Q: What does r²SCAN give for an In atom (bonded to 6 O; 3.83 Å from the defect) at an O vacancy holding one H (charge -1; as H on metal; the missing O was bonded to 4 In; nearest metals In at 1.9 Å, In at 2.0 Å, In at 2.3 Å, In at 2.3 Å and Ga at 3.5 Å) in a-In–Ga–Zn–O with cation ratio In:Ga:Zn = 3:1:2 (remark: not checked against measurements; a learned potential made the glass; metals trap two of the electrons, and in HSE06 such forms are almost never as stable as charge +1; without the cell's charged background, about 0.2 eV higher per unit of positive charge; with the core hole its sign may differ)?
A: The initial-state contribution to the In 1s binding energy shift from the average over In atoms in the defect-free film is -0.42 eV and the initial-state In 1s core-level binding energy shift relative to the same atom in the defect-free structure is -0.06 eV.

Q: What does r²SCAN give for an In atom (bonded to 5 O; 3.61 Å from the defect) at interstitial H (charge -1; as H on metal; nearest metals In at 1.9 Å, In at 2.0 Å, In at 3.6 Å, In at 3.7 Å and In at 3.7 Å) in low-density a-InGaZnO4 model with ρ = 5.53 g·cm⁻³ (remark: not checked against measurements; a learned potential made the glass; usually not the lowest form at this charge; without the cell's charged background, about 0.2 eV higher per unit of positive charge; with the core hole its sign may differ)?
A: The initial-state contribution to the In 1s binding energy shift from the average over In atoms in the defect-free film is 0.00 eV and the initial-state In 1s core-level binding energy shift relative to the same atom in the defect-free structure is 0.04 eV.

Task: estimate the r²SCAN result for an In atom (bonded to 5 O; 2.74 Å from the defect) at an O vacancy holding two H (charge 0; as two H on metals; the missing O was bonded to 3 In and 1 Zn; nearest metals Zn at 1.9 Å, In at 2.1 Å, In at 2.2 Å, In at 2.7 Å and Zn at 3.2 Å) in amorphous In-Zn oxide (In:Zn = 1:1) (remark: not checked against measurements; a learned potential made the glass; with the core hole its sign may differ).
Answer: initial-state contribution to the In 1s binding energy shift from the average over In atoms in the defect-free film 0.58 eV and initial-state In 1s core-level binding energy shift relative to the same atom in the defect-free structure 0.20 eV

Task: estimate the r²SCAN result for an In atom (bonded to 5 O; 3.64 Å from the defect) at interstitial H (charge -1; as a hydroxyl; nearest metals In at 2.7 Å, In at 2.7 Å, In at 3.0 Å, In at 3.3 Å and In at 3.5 Å) in a-In–Ga–Zn–O with cation ratio In:Ga:Zn = 3:1:1 (remark: not checked against measurements; a learned potential made the glass; it may ionize in a larger cell; metals trap two of the electrons, and in HSE06 such forms are almost never as stable as charge +1; without the cell's charged background, about 0.2 eV higher per unit of positive charge; with the core hole its sign may differ).
Answer: initial-state contribution to the In 1s binding energy shift from the average over In atoms in the defect-free film 0.20 eV and initial-state In 1s core-level binding energy shift relative to the same atom in the defect-free structure 0.00 eV

Task: estimate the r²SCAN result for an In atom (bonded to 5 O; 3.49 Å from the defect) at an O vacancy holding one H (charge -1; as H on metal; the missing O was bonded to 1 In, 2 Ga and 1 Zn; nearest metals Zn at 1.8 Å, In at 2.2 Å, Ga at 2.4 Å, Ga at 3.1 Å and Zn at 3.4 Å) in amorphous In-Ga-Zn oxide (In:Ga:Zn = 1:2:1) (remark: not checked against measurements; a learned potential made the glass; it may ionize in a larger cell; metals trap two of the electrons, and in HSE06 such forms are almost never as stable as charge +1; without the cell's charged background, about 0.2 eV higher per unit of positive charge; with the core hole its sign may differ).
Answer: initial-state contribution to the In 1s binding energy shift from the average over In atoms in the defect-free film 0.12 eV and initial-state In 1s core-level binding energy shift relative to the same atom in the defect-free structure 0.18 eV

Task: estimate the r²SCAN result for an In atom (bonded to 5 O; 3.95 Å from the defect) at interstitial H (charge +1; as a hydroxyl; nearest metals Zn at 2.4 Å, Zn at 2.5 Å, Ga at 2.6 Å, Zn at 2.7 Å and In at 2.7 Å) in a-In–Ga–Zn–O with cation ratio In:Ga:Zn = 1:3:2 (remark: not checked against measurements; a learned potential made the glass; without the cell's charged background, about 0.2 eV higher per unit of positive charge; with the core hole its sign may differ).
Answer: initial-state contribution to the In 1s binding energy shift from the average over In atoms in the defect-free film -0.42 eV and initial-state In 1s core-level binding energy shift relative to the same atom in the defect-free structure 0.15 eV

Task: estimate the r²SCAN result for an In atom (with a share of the trapped electrons; neighbours O at 2.13, 2.23 and 2.39 Å; nearest metal In at 2.99 Å; 3.69 Å from the defect) at interstitial H (charge -1; as a hydroxyl; nearest metals Zn at 2.1 Å, In at 2.5 Å, In at 2.5 Å, In at 2.6 Å and In at 3.2 Å) in amorphous indium zinc oxide with an atomic In:Zn ratio of 5:1 (remark: not checked against measurements; a learned potential made the glass; it may ionize in a larger cell; metals trap two of the electrons, and in HSE06 such forms are almost never as stable as charge +1; without the cell's charged background, about 0.2 eV higher per unit of positive charge; with the core hole its sign may differ).
Answer: initial-state contribution to the In 1s binding energy shift from the average over In atoms in the defect-free film 0.75 eV and initial-state In 1s core-level binding energy shift relative to the same atom in the defect-free structure 0.03 eV

Task: estimate the r²SCAN result for an In atom (bonded to 4 O; 3.55 Å from the defect) at interstitial H (charge -1; as H on metal; nearest metals In at 1.8 Å, In at 2.0 Å, In at 2.4 Å, In at 3.2 Å and In at 3.6 Å) in amorphous In-Ga-Zn oxide (In:Ga:Zn = 4:1:1) (remark: not checked against measurements; a learned potential made the glass; the structure isn't a minimum in HSE06; usually not the lowest form at this charge; includes a lasting rearrangement of the glass; without the cell's charged background, about 0.2 eV higher per unit of positive charge; with the core hole its sign may differ).
Answer: initial-state contribution to the In 1s binding energy shift from the average over In atoms in the defect-free film 0.57 eV and initial-state In 1s core-level binding energy shift relative to the same atom in the defect-free structure -0.12 eV